Calculated properties

AcAg2NaCl6 in R3
functional: r²SCAN+rVV10
me* (DOS): 0.42 mₑ
electron effective density of states (Nc) at room temperature: 6.8e+18 per cm³
energy difference between the first and second conduction bands: 1.72 eV
mh*: 1.6 mₑ
valence-band density-of-states effective mass: 7.6 mₑ
Nv at room temperature: 5.2e+20 per cm³

GaAg7 in Fm-3m
functional: r2SCAN meta-GGA
volume-normalized absorption cross section of a small nanosphere in water (400–700 nm): 24 μm²/μm³
volume-normalized absorption cross section of a small nanosphere in water (700–1350 nm): 1.6 μm²/μm³

LaSnSbO6 in P312
functional: r2SCAN meta-GGA
me* (DOS): 0.47 mₑ
electron effective density of states (Nc) at room temperature: 8e+18 per cm³
energy difference between the first and second conduction bands: 1.44 eV
mh*: 4.3 mₑ
valence-band density-of-states effective mass: 15 mₑ
Nv at room temperature: 1.5e+21 per cm³

K3(BF4)F2 in Cmc21
functional: r2SCAN meta-GGA
average Bader charge of K: 0.89 e
average Bader charge of B: 2.52 e
average Bader charge of F: -0.87 e